crystal; symmetry; theory; result
Sr3AuGa; No. 12; r2SCAN; enthalpy of formation -0.49 eV/atom
SmCoGe2; No. 63; r2SCAN; "second-order elastic constant C11 177 GPa; second-order elastic constant C12 77.2 GPa; second-order elastic constant C13 60.0 GPa; second-order elastic constant C22 199 GPa; second-order elastic constant C23 93.2 GPa; second-order elastic constant C33 192 GPa"